HSE06 gives Pb3 Sn1 Te4 (Pm3̄m) (remark: doubtful: it includes the strain energy of another functional's geometry) a PbTe–SnTe mixing energy (Fm3̄m endmembers as reference) of 5.695 meV/atom.